When Ag2Ga2GeO6 (C2/m) is calculated with HISS (remark: without LO-TO splitting), the top optical phonon is 712 cm-1.

When rhombohedral CdInBiTe (R3m, rhombohedral) is calculated with r2SCAN meta-GGA (remark: without LO-TO splitting), the top optical phonon is 152 cm-1.

We ran r2SCAN meta-GGA on rhombohedral ordered In<sub>0.125</sub>Ga<sub>0.875</sub>As (R3m, rhombohedral) (remark: without LO-TO splitting) and found that its top optical phonon is 281 cm-1.

When Cd3HgTl4Cl4 (I-42m) (+2.4% biaxial strain in the (001) plane) is calculated with DFT (PBEsol) (remark: without LO-TO splitting), the top optical phonon is 112 cm-1.

We ran HSE06 hybrid DFT on tetragonal Ta<sub>2</sub>NbAu (P4/mmm, tetragonal) (remark: without LO-TO splitting) and found that its top optical phonon is 235 cm-1.

We ran DFT (PBEsol) on InAlN2 (P3m1) (+0.5% uniaxial strain along [0001]) (remark: without LO-TO splitting) and found that its top optical phonon is 702 cm-1.

When hcp iron (P6<sub>3</sub>/mmc, hexagonal) (+1.5% biaxial strain in the (11-20) plane) is calculated with DFT-LDA (remark: without LO-TO splitting), the top optical phonon is 322 cm-1.

When ZrSn2S6 (R-3) (on the lattice of ZrSn2Se6) is calculated with r²SCAN+D3(BJ) (remark: without LO-TO splitting), the top optical phonon is 300 cm-1.

When tetragonal ScTaO<sub>4</sub> (scandium tantalate) (I4<sub>1</sub>md, tetragonal) is calculated with DFT (PBEsol) (remark: without LO-TO splitting), the top optical phonon is 832 cm-1.

When tetragonal ordered GeS<sub>0.5</sub>Se<sub>0.5</sub> (I-42d, tetragonal) is calculated with r2SCAN meta-GGA (remark: without LO-TO splitting), the top optical phonon is 196 cm-1.

When tetragonal Sr<sub>2</sub>CaSbBr<sub>2</sub>Cl (P4/mmm, tetragonal) is calculated with rev-vdW-DF2 (remark: without LO-TO splitting), the top optical phonon is 189 cm-1.

When orthorhombic ordered In<sub>0.25</sub>Ga<sub>0.75</sub>P<sub>0.25</sub>As<sub>0.75</sub> (Amm2, orthorhombic) is calculated with r2SCAN meta-GGA (remark: without LO-TO splitting), the top optical phonon is 314 cm-1.

When chalcopyrite zinc tin arsenide (I-42d, tetragonal) (+1% biaxial strain in the (001) plane, other dimensions held) is calculated with HSE06 hybrid DFT (remark: without LO-TO splitting), the top optical phonon is 229 cm-1.

When cubic NbCd<sub>3</sub> (Pm-3m, cubic) is calculated with r2SCAN meta-GGA (remark: without LO-TO splitting), the top optical phonon is 187 cm-1.

We ran r2SCAN meta-GGA on tetragonal SrHfAu<sub>2</sub> (P4/mmm, tetragonal) (remark: without LO-TO splitting) and found that its top optical phonon is 137 cm-1.

We ran rVV10 on 1T-tin diselenide (remark: doubtful: it relaxed to a cell whose proportions differ from the given one's by over 8%; without LO-TO splitting) and found that its top optical phonon is 221 cm-1.

When tetragonal NbCoGe (P4/nmm, tetragonal) is calculated with MACE-MPA-0 (machine-learned potential) (remark: without LO-TO splitting), the top optical phonon is 276 cm-1.

When rhombohedral KRuSe<sub>2</sub> (R3m, rhombohedral) is calculated with PET-OMat-S (machine-learned potential) (remark: without LO-TO splitting), the top optical phonon is 201 cm-1.

When monoclinic AgZnScSe<sub>3</sub> (Cm, monoclinic) (on the lattice of AgZnGaSe3) is calculated with MACE-MPA-0 (machine-learned potential) (remark: without LO-TO splitting), the top optical phonon is 288 cm-1.

We ran rVV10 on monoclinic ordered As<sub>2</sub>Se<sub>1.5</sub>Te<sub>1.5</sub> (Cm, monoclinic) (-3% biaxial strain in the (100) plane, other dimensions held) (remark: without LO-TO splitting) and found that its top optical phonon is 223 cm-1.

We ran DFT (PBEsol) on cubic Ni<sub>4</sub>N (tetranickel nitride) (Pm-3m, cubic) (remark: without LO-TO splitting) and found that its top optical phonon is 556 cm-1.

When orthorhombic MgMn<sub>2</sub>NAs (Cmcm, orthorhombic) is calculated with r2SCAN meta-GGA (remark: doubtful: a missing or small moment may come from starting with too little spin, or none; without LO-TO splitting), the top optical phonon is 866 cm-1.

When tetragonal NaLi<sub>2</sub>BrI<sub>2</sub> (I4/mmm, tetragonal) (at 1 GPa) is calculated with r2SCAN meta-GGA (remark: without LO-TO splitting), the top optical phonon is 192 cm-1.

We ran r2SCAN meta-GGA on K3Ag3P2 (R-3m) (remark: without LO-TO splitting) and found that its top optical phonon is 314 cm-1.